DFT results

| crystal | space group | functional | root-mean-square Fermi velocity [10⁵ m/s] | plasma frequency along a [eV] | plasma frequency along b [eV] | plasma frequency along c [eV] |
|---|---|---|---|---|---|---|
| TiGaAl2 | I4/mmm | DFT-r2SCAN | 5.96 | 4.82 | 4.82 | 4.20 |
| La3ZnGa2 | P-3m1 | DFT-r2SCAN | 3.15 | 2.86 | 2.86 | 2.98 |
| Al₃Ni₄Ta | R3̄m | DFT-r2SCAN | 3.39 | 3.59 | 3.59 | 3.61 |
| Al₃Co₄Ti | I4/mmm | DFT-r2SCAN | 5.21 | 4.74 | 4.74 | 0.77 |